Simulation summary

Compound	Space group	Theory	Energy relative to the P4132 structure [meV/atom]
Mn	Im-3m	SevenNet-l3i5 (machine-learned potential)	77.96